Calculated properties

compound & symmetry & functional & inverse absorption coefficient α⁻¹ at 30.4 nm from time-dependent density functional theory [nm] & inverse absorption coefficient α⁻¹ at 58.4 nm from time-dependent density functional theory [nm] & TDDFT reflectance at 30.4 nm [%] & TDDFT reflectance at 58.4 nm [%] \\
\hline
MoMnN₂ & No. 194 & LDA & 12.3 & 5.6 & 1.05 & 20.6 \\